Calculated properties

* Li5Rh3O8 (space group P-1): r2SCAN E_f -1.56 eV/atom